First-principles data

* clean (110) surface of tungsten, reaction HfCl4 → HfCl3* + Cl* at a full inhibitor layer of trimethoxy(phenyl)silane (bound by SiPh(OMe)3 → SiC9H13O3* + ½ H2; 1.3 per nm²), cell footprint 1.48 nm²: r²SCAN+rVV10 reacting Hf-Cl distance at the transition state 3.84 Å, reacting Cl-W distance at the transition state 2.57 Å
* clean (111) surface of copper, reaction HfCl4 → HfCl3* + Cl* at a full inhibitor layer of CF3COOH (bound by CF3COOH → C2O2F3* + ½ H2; 6.1 per nm²), cell footprint 1.48 nm²: r²SCAN+rVV10 (remark: the inhibitors move aside, over an unknown barrier) reacting Hf-Cl distance at the transition state 2.86 Å, reacting Cl-Cu distance at the transition state 2.81 Å